Computed values

Ti₂NbMo in Imm2 was studied in r2SCAN meta-GGA, where its cell volume per atom equals 16.7 A^3/atom.

LaHfCoSi in Amm2 was studied in r2SCAN meta-GGA, where its formation energy equals -0.52 eV atom⁻¹.

Within r2SCAN meta-GGA, YNi₂C₂ in Cmcm is found to have a formation energy of -0.27 eV atom⁻¹.

Within r2SCAN+U, CsCr₂OsO₆ in P312 is found to have a cell volume per atom of 16.5 A^3/atom.

Within r2SCAN meta-GGA, Ba₂CaMnSe₄ in P2₁/m is found to have a maximum atomic magnetic moment μ_max of 4.17 μB, a magnetisation μ_0M of 0.00 T and an energy by which FM order is favored over the best competing order of -42 meV per magnetic atom.

Pt₂TiGe in Fm-3m was studied in r2SCAN meta-GGA, where its formation energy equals -0.56 eV atom⁻¹.

Within r2SCAN+rVV10, Al₂SnAs₂ in I4₁md is found to have a formation energy of -0.29 eV atom⁻¹.

ZrNbFe4 in F-43m was studied in DFT (PBEsol) (remark: the magnetic order is undecided), where its maximum atomic magnetic moment μ_max equals 1.53 μB, its magnetisation μ_0M equals 0.77 T, its magnitude of the spin polarization at the Fermi level equals 36 % and its energy by which FM order is favored over the best competing order equals 3 meV per magnetic atom.

Within r2SCAN+DMFT at 600 K with a fixed double counting, Fe2Ru2CuGa7 in C2 (double counting: fixed, bands: r2scan, kelvin: 600) is found to have a spectral weight on magnetic ions normalised to the total at the poorer edge of the DMFT energy gap, assigned 0 if there is no gap or a broad band sets it of 0.00 %.

Within r2SCAN+rVV10, CuInAlTe₄ in P1 is found to have a formation energy of -0.33 eV atom⁻¹.

In2GeSe5 in Cmc21 was studied in r2SCAN+rVV10, where its magnetic moment equals 0.00 μB per atom.

Within r2SCAN meta-GGA, NiAl3SiN5 in Pmna is found to have a cell volume per atom of 10.1 A^3/atom.

The (102) surface of LaMoN3 in P4mm was studied in r2SCAN meta-GGA, where its surface formation energy equals 1.18 J/m^2.

Ti₃Ta₂C₄ in C2/m was studied in r2SCAN+DMFT at 600 K with a fixed double counting, where its spectral weight on magnetic ions normalised to the total at the poorer edge of the DMFT energy gap, assigned 0 if there is no gap or a broad band sets it equals 0.00 %.

Zn₃HfO₅ in Pc was studied in r2SCAN meta-GGA, where its cell volume per atom equals 11.5 A^3/atom.

Within r2SCAN meta-GGA, CsAg in Pm-3m is found to have a formation energy of 0.11 eV atom⁻¹.

Within r2SCAN meta-GGA, TaNb₂O₅ in P-1 is found to have a formation energy of -2.73 eV atom⁻¹.

ditungsten trinitride in P6₃/mmc was studied in r2SCAN meta-GGA, where its cell volume per atom equals 11.2 A^3/atom.

Within RPBE, the (111) face of nickel disilicide in Fm-3m is found to have an adsorption energy of atomic hydrogen at the GGA-RPBE level of -0.16 eV.

LaSc₂N₃ in Imm2 was studied in r2SCAN meta-GGA, where its magnetic moment equals 0.00 μB per atom.

Within r2SCAN+rVV10, the (101) face of K₂BaSnTe₄ in I-42m is found to have a surface formation energy of 0.42 J/m^2.

Within r2SCAN+rVV10, gallia in Cmc2₁ is found to have a magnetic moment of 0.00 μB per atom.

Within r2SCAN+U, KSrLaTi₂ReO₉ in P3c1 is found to have a cell volume per atom of 12.1 A^3/atom.

BaSrYTaO6 in P42/n was studied in r2SCAN meta-GGA, where its formation energy equals -3.46 eV atom⁻¹.